First-principles data

| Compound | Symmetry | Theory | Remark | Result |
|---|---|---|---|---|
| ThOs2Si2 | I4/mmm | r2SCAN | metallic, and in good metals electrons carry most of the heat | electronic heat conductivity λ_e at 300 K by the Wiedemann–Franz–Lorenz law 33 W/m·K; B/G 1.82; longitudinal sound velocity v_L 5.09 km s⁻¹; transverse acoustic velocity 2.86 km s⁻¹; v_m 3.18 km s⁻¹; Debye temperature (Θ_D) 366 K; minimum lattice thermal conductivity κ_min 0.90 W/m·K |
| Ba2Pd2Ga | Fdd2 | r2SCAN | - | absorptive part of the interband relative permittivity at 0.5 eV 39; absorptive part of the interband relative permittivity at 0.75 eV 40; absorptive part of the interband relative permittivity at 1 eV 33; absorptive part of the interband relative permittivity at 1.25 eV 26; absorptive part of the interband relative permittivity at 1.5 eV 22; absorptive part of the interband relative permittivity at 2 eV 11 |
| NbSBr | F-43m | r2SCAN | - | density of states effective mass for electrons 3.8 m_0; effective DOS N_c (T = 300 K) 1.8e+20 cm⁻³; energy separation to the next conduction band of the same spin 0.17 eV; energy offset to the CBM of the other spin channel 0.22 eV; hole effective mass m_h* 8.6 m_0; DOS effective mass m*_DOS (holes) 10 m_0 |
| VNiAsO6 | P-31c | r2SCAN+U shifted to the HSE06 gap | - | refractive index n (λ → ∞) 2.44; high-frequency relative permittivity 5.95; refractive index at 589 nm 2.66; Δn(λ → ∞) 0.182; refractive-index anisotropy at 589 nm 0.195; E_onset (direct absorption, α = 1/μm) 2.79 eV |
| WLaBa2O6 | C2/m | r2SCAN+U | - | single-crystal elastic constant C46 -6.1 GPa |
| delta-ZnAu2(CN)4 | C2/c | r2SCAN shifted to the HSE06 gap | - | E_onset (direct absorption, α = 1/μm) 3.72 eV; calculated optical absorption onset relative to E_g 0.00 eV; E_onset (direct absorption, α = 10/μm) 3.82 eV; α_direct at λ = 589 nm 0.00 per μm; ideal solar cell efficiency η (thickness L = 0.5 μm, direct absorption) 0.5 % |
| V2TiSe4 | Fdd2 | r2SCAN shifted to the HSE06 gap | - | calculated optical absorption onset relative to E_g 0.22 eV; E_onset (direct absorption, α = 10/μm) 1.47 eV; α_direct at λ = 589 nm 44 per μm; ideal solar cell efficiency η (thickness L = 0.5 μm, direct absorption) 26.6 % |
| ZnLa2Si | Imm2 | r2SCAN | - | V_zz at the Zn nucleus -1.03 ×10²¹ V/m²; (V_xx − V_yy)/V_zz at the Zn site 0.37; size of the Zn NMR quadrupolar coupling C_Q 3.05 MHz; highest-frequency Zn NQR line 0.891 MHz; V_zz at the Si nucleus -2.23 ×10²¹ V/m²; (V_xx − V_yy)/V_zz at the Si site 0.82 |
| SnSrF6 | R-3 | r2SCAN | - | calculated bandgap energy 6.71 eV |
| Sc3ZrC2S2 | P3m1 | r2SCAN | - | V_zz at the Zr nucleus 0.21 ×10²¹ V/m²; (V_xx − V_yy)/V_zz at the Zr site 0.00; size of the Zr NMR quadrupolar coupling C_Q 0.904 MHz; highest-frequency Zr NQR line 0.271 MHz |
| Ca7Sb3O2 | I4/mmm | r2SCAN | - | real relative permittivity (n² − k²) at 633 nm 6.2; imaginary permittivity ε″ at 633 nm 0.63 |
| Al16Rh3 | Ccce | r2SCAN | - | single-crystal elastic constant C44 40.5 GPa; single-crystal elastic constant C55 57.9 GPa; single-crystal elastic constant C66 44.2 GPa |
| AgC4N3 | Ima2 | r2SCAN+rVV10 | - | formation energy 0.51 eV per atom |
| Ca4Pt2Cu | R-3m | r2SCAN | - | modulus of rigidity 23.3 GPa; modulus of elasticity 61.1 GPa; ν 0.31; mass per unit volume 6.06 g cm⁻³; hydrostatic bulk modulus 53.6 GPa; A^U 0.20 |
| Rh2Sr8P | C2/m | r2SCAN | - | modulus of rigidity 10.6 GPa; modulus of elasticity 27.6 GPa; ν 0.30; mass per unit volume 3.55 g cm⁻³; hydrostatic bulk modulus 23.0 GPa; A^U 1.0 |
| antifluorite K2Po | - | r2SCAN+rVV10 | - | density of states effective mass for electrons 0.26 m_0; effective DOS N_c (T = 300 K) 3.4e+18 cm⁻³; gap to the next-higher conduction band 3.13 eV; hole effective mass m_h* 11 m_0; DOS effective mass m*_DOS (holes) 40 m_0; N_v at 300 K 6.4e+21 cm⁻³ |
| CdHoNaCl6 | P-31c | r2SCAN+rVV10 | - | hole effective mass in the ab plane 12 m_0; hole effective mass along [001] 4.6 m_0 |
| Nb3GeC | Cmcm | r2SCAN | - | V/N 14.8 Å³ per atom |
| FeMn2Sr8N8 | C2/m | r2SCAN | - | Bader volume averaged over Sr sites 19.0 Å3; Bader volume averaged over Mn sites 14.9 Å3; Bader volume averaged over Fe sites 29.9 Å3; Bader volume averaged over N sites 18.5 Å3 |
| TiZrMg | P4/nmm | r2SCAN | - | 450 nm reflectance 62 %; 550 nm reflectance 64 %; 633 nm reflectance 63 %; 650 nm reflectance 64 % |
| BiAu2Sr2 | Immm | r2SCAN+rVV10 | - | average imaginary part of the interband relative permittivity (800–2500 nm) 10 |
| Al5Ag3La2 | Ibam | r2SCAN | - | CIELAB lightness L* 77; CIELAB a* -1; b* coordinate in CIELAB colour space 0.00; chroma (C*_ab) 1 |
| Mo5B3 | I4/mcm | r2SCAN | - | bulk modulus K 310 GPa |
| RuMoZr2 | P4/mmm | r2SCAN | - | mean net atomic charge of Zr from Bader analysis 1.31 e; mean net atomic charge of Mo from Bader analysis -1.08 e; mean net atomic charge of Ru from Bader analysis -1.53 e |